Simulation summary

When triclinic MgMn2GaO6 (P1) is calculated with r2SCAN+U, the C24 is 23.6 GPa, the C25 is -5.5 GPa, the C26 is -0.7 GPa, the C34 is 18.5 GPa, the C35 is -5.8 GPa and the C36 is 2.2 GPa.
When hexagonal Rb6HgS4 (P63mc) is calculated with r2SCAN+rVV10, the avg. Bader vol. (Rb) is 28.7 Å³, the avg. Bader vol. (Hg) is 24.2 Å³ and the avg. Bader vol. (S) is 38.5 Å³.
When orthorhombic La2Al3 (Cmce) is calculated with r2SCAN, the avg. Bader vol. (La) is 26.1 Å³ and the avg. Bader vol. (Al) is 25.4 Å³.
When orthorhombic PdPtCu2 (Cmmm) is calculated with r2SCAN, the avg. Bader vol. (Pd) is 15.2 Å³, the avg. Bader vol. (Pt) is 17.3 Å³ and the avg. Bader vol. (Cu) is 10.5 Å³.
We ran r2SCAN+rVV10 on monoclinic Na3Mn4Te6 (C2/m) and found that its magnetic moment is 0.00 μ_B/atom.
We ran r2SCAN shifted to the HSE06 gap on orthorhombic PbIn2O5 (Cmcm) and found that its long-wavelength refractive index is 2.09, its high-frequency dielectric constant ε_∞ is 4.37, its refractive index at a wavelength of 589 nm is 2.26, its optical anisotropy Δn in the long-wavelength limit is 0.160, its 589 nm birefringence is 0.190 and its direct absorption onset at α = 1 μm⁻¹ is 2.32 eV.
We ran r2SCAN on monoclinic Zr3CS3 (P21/m) and found that its unscreened Drude ħω_p is 2.34 eV, its minimum unscreened ħω_p over polarizations is 1.09 eV, its energy of the lowest-lying plasmon is 19.99 eV, its solar energy absorption of an opaque layer is 58 %, its visible light transmittance of a 10 nm film is 45 % and its width of the hyperbolic frequency range is 0.73 eV.
When Ca3Zn3Te2O12 (Ia-3d) is calculated with r2SCAN + SOC, the spin-orbit-induced spin splitting in the valence band is 0.00 meV, the valence-band spin-splitting constant is 0.00 eV Å, the spin splitting Δ_CB is 0.00 meV and the linear spin-splitting coefficient of the conduction band is 0.00 eV Å.
When orthorhombic La5Pt4Au (Immm) is calculated with r2SCAN, the plasma energy ħω_p is 4.44 eV, the v_F,rms is 6.52 ×10⁵ m/s, the interconnect figure of merit ρλ is 16.9 ×10⁻¹⁶ Ω m², the ħω_p,min is 4.17 eV, the largest principal plasma frequency is 4.83 eV and the ρ_0λ along the best axis is 14.0 ×10⁻¹⁶ Ω m².
We ran r2SCAN on tetragonal Ca2Pd2Pt2P3 (I-4m2) and found that its K_0 is 127 GPa.
We ran r2SCAN+U shifted to the HSE06 gap on orthorhombic MgTiO(BO3) (Pmc21) and found that its direct absorption onset at α = 1 μm⁻¹ is 2.99 eV, its theoretical blueshift of the absorption onset from the bandgap is 0.07 eV, its direct absorption onset at α = 10 μm⁻¹ is 4.89 eV, its α_dir(589 nm) is 0.00 per μm and its ideal PCE at 0.5 μm absorber thickness (direct transitions only) is 3.4 %.
When triclinic ordered SrHf0.75Zr0.25O3 (P-1) is calculated with r2SCAN, the CBM effective mass is 0.82 mₑ.
When K2Gd4Cu4S9 (C2/m) is calculated with r2SCAN, the Weiss constant θ is -15 K.
When triclinic RbRhAs2O7 (P-1) is calculated with r2SCAN + SOC, the spin-orbit-induced spin splitting in the valence band is 0.00 meV, the valence-band spin-splitting constant is 0.00 eV Å, the spin splitting Δ_CB is 0.00 meV and the linear spin-splitting coefficient of the conduction band is 0.00 eV Å.
We ran r2SCAN+U on tetragonal CrZrVO6 (P42nm) and found that its avg. Bader vol. (Cr) is 7.7 Å³, its avg. Bader vol. (Zr) is 10.0 Å³, its avg. Bader vol. (V) is 6.2 Å³ and its avg. Bader vol. (O) is 12.2 Å³.
We ran r2SCAN on orthorhombic Mg6In5Sn (Cmmm) and found that its Mg–In nearest-neighbor distance is 3.15 angstrom and its Mg–Sn nearest-neighbor distance is 3.16 angstrom.